Task: estimate the r2SCAN result for inverse spinel MgIn2O4 in Imma.
Answer: shear modulus of elasticity 58.6 GPa, Young's modulus (Y) 156 GPa, Poisson's ratio ν 0.33, mass density 6.02 g cm⁻³, modulus of hydrostatic compression 156 GPa and universal anisotropy index A^U 0.92